Computed values

Within DFT (PBEsol), MgSc₂Ge₂ (P4/mbm) is found to have a lowest optical phonon at the zone centre (negative if imaginary) of 133.3 cm⁻¹.
Within DFT (PBEsol), Ga₂Ti₂O₇ (P2₁/c) is found to have a lowest optical phonon at the zone centre (negative if imaginary) of 23.19 cm⁻¹.
Within PET-OMAD-S (machine-learned potential), AuInSb (P3m1) is found to have a lowest optical phonon at the zone centre (negative if imaginary) of 93.12 cm⁻¹.
CaPtAl (P6̄2m) was studied in DFT (PBEsol), where its lowest optical phonon at the zone centre (negative if imaginary) equals 74.76 cm⁻¹.
Pd₂Au₃Sn₂ (C2/m) was studied in PET-OMat-S (machine-learned potential), where its lowest optical phonon at the zone centre (negative if imaginary) equals 23.80 cm⁻¹.
Within PET-MAD-S 1.6 (machine-learned potential), In₃Te₂ (R3̄m) is found to have a lowest optical phonon at the zone centre (negative if imaginary) of 52.57 cm⁻¹.
Within DFT (PBEsol), Ti₃TaW₄ (Cmm2) is found to have a lowest optical phonon at the zone centre (negative if imaginary) of 34.19 cm⁻¹.
Within SevenNet-0+D3(BJ) (machine-learned potential), YLuO₃ (R3c) is found to have a lowest optical phonon at the zone centre (negative if imaginary) of 119.2 cm⁻¹.
Within MACE-MPA-0 (machine-learned potential), WRh3 (I4/mmm) is found to have a lowest optical phonon at the zone centre (negative if imaginary) of 97.98 cm⁻¹.
ordered Hf₀.₅Ti₁.₅Ga (Pmc2₁) was studied in PET-OMAD-S (machine-learned potential), where its lowest optical phonon at the zone centre (negative if imaginary) equals 84.44 cm⁻¹.
CoPdZn₂ (P4/mmm) was studied in PET-OMat-S (machine-learned potential), where its lowest optical phonon at the zone centre (negative if imaginary) equals 137.4 cm⁻¹.
Within DFT (PBEsol), MgCd2Hg2S5 (Imm2) is found to have a lowest optical phonon at the zone centre (negative if imaginary) of 24.22 cm⁻¹.